Simulation summary

polar o-ZrO2 with 3.12% of the cations replaced by Ca and 1.56% of the O sites left vacant as compensation, (001) film with εxx = εyy = -1% in the film plane, one Zr31CaO63 SQS supercell, homogeneous reversal via space group Pbcm, O atoms traversing the cation planes
functional: HSE06 on r²SCAN+rVV10 geometries
calculated band-gap energy (at the transition state): 4.81 eV

Gd,Ce-codoped polar orthorhombic (Pca2_1) ZrO2 with Gd on 6.25% and Ce on 3.12% of the cation sites and compensating vacancies on 1.56% of the O sites, stress-free, one Zr29Gd2CeO63 SQS, monodomain, 1 = long axis, 3 = polarization direction with fluorite as the nonpolar reference
functional: r²SCAN+rVV10
remark: not checked against measurements
elastic stiffness constant C44: 79 GPa
elastic stiffness constant C55: 75 GPa
elastic stiffness constant C66: 105 GPa

gaseous RuCl2(CO)2
functional: ωB97X-D3(BJ)
permanent dipole moment: 1.13 D

β-Si3N4 (No. 176), V_N, at the N site with 3 Si neighbors (average distance 1.73 Å), spin moment 0 μB in the +1 charge state and 1 μB in the 0 charge state
functional: HSE06
remark: the carrier changes its orbital on the way; from an extrapolated curve; such barriers missed their lab check, and real ones can be far lower
classical thermal barrier for electron capture from the 1D configuration-coordinate model, starting charge state +1: 0.65 eV